## clean rutile TiO2(110), ordered monolayer of the alcohol C18H38O (R-OH → RO* + H*, R = octadecyl, H* on a surface anion), surface density 5.23 molecules per nm², 2 in each cell
r2SCAN+rVV10 on rev-vdW-DF2 geometries results
remark: not checked against measurements; sensitive to the slab's thickness; not every molecule is bonded to the surface; protons moved, so the layer isn't quite the equation's product
per-molecule reaction energy ΔE_r (from the uncoated surface and gaseous reactant, ΔE_r < 0 favorable): -2.36 eV

## bare Pt(111), surface Pt atom (bonded to 9 Pt, and to Ti of the adsorbate; level with the adsorbate-free surface's top heavy atom; one of 2 alike) beside the adsorbed product of the step TiCl3* → TiCl2* + Cl* (earlier: TiCl4 dissociates at its bond to Cl), coverage 0.94 per nm²
PBEsol ΔSCF on r2SCAN+rVV10 geometries results
remark: its lab check passed, but had no case like this; the program warned about the relaxation's electronic state; the product may have lower forms
Pt 4f7/2 BE (vs. E_F, one-point calibration to experiment): 70.73 eV
ΔBE(Pt 4f7/2) vs. the substrate peak: -0.34 eV

## sphalerite-type ZnS(110), clean surface, etch step *Zn + *SH + HCl(g) → *Zn-Cl + H2S(g) (HCl turning SH into H2S; once the site has reacted with 1 HCl), 1.22 nm² supercell
ωB97M-V//r2SCAN+rVV10 results
remark: not checked against measurements; a better way to the gas may need less; the product is barely a minimum
product desorption energy: 0.04 eV

## zinc-blende GaP, defect pair of a gallium-site vacancy and a silicon-for-gallium substitution (V_{Ga}–Si_{Ga}), charge +1, spin 3/2, about Cs symmetry, nucleus: Ga with 4 P at 2.34 to 2.39 Å, 5.98 Å from the atom with the most spin, mean of 2 alike
DD-PBE0 on HSE06 geometries results
remark: the ground state is unsure; the isotropic part lacks core polarization
gallium-69 contact hyperfine constant: -15.8 MHz
⁶⁹Ga anisotropic hyperfine parameter b (A∥ = a + 2b): 1.24 MHz

## Si vacancy with added H near the interface of pseudomorphic Si0.75Ge0.25 on Si(001), Si0.75Ge0.25 side of interface 1, d = 3.4 Å
DFT-HSE06 results
remark: one site in one model
net spin magnetic moment in charge state +1: 0.00 μB
d_min of the H atom (bond to Si, q = +1): 1.491 angstrom
IAO charge on the hydrogen atom (q = +1): -0.10 e

## α-Al2O3 [R-3c], Cr on Al's site, charge -1, spin 2, about C1 symmetry, nucleus: Al with 6 O at 1.85 to 1.99 Å, 3.47 Å from the atom with the most spin
PBEsol on HSE06 geometries results
²⁷Al quadrupolar coupling constant: -5.65 MHz
atomic spin population (Voronoi partitioning): 0.004 electrons

## Mo3Si [Pm-3n, cubic], chromium-for-molybdenum substitution (Cr_{Mo})
DFT-r2SCAN results
partial charge on chromium from Bader analysis: 0.49 e
Cr magnetic moment: 0.87 μB
V_rel: -3.7 Å³
d_min(Cr-Mo): 2.38 angstrom
d_min(Cr-Si): 2.69 angstrom

## Si0.5Ge0.5(100)-(2×1), with one H on each dimer atom, etch step (*Si)Si(OH)3 + H2O(g) → *SiH + Si(OH)4(g) (H2O breaking the last Si-Si back bond; once the site has reacted with 2 H2O), at the Si that starts bonded to O at 1.63, O at 1.64, O at 1.64 and Si at 2.35 Å, whose 2.35 Å bond breaks, 1.22 nm² cell
HSE06-D3(BJ)//r2SCAN+rVV10 results
remark: not checked against measurements; one random arrangement of the alloy
binding energy of the reactant to the surface (negative if bound): -0.41 eV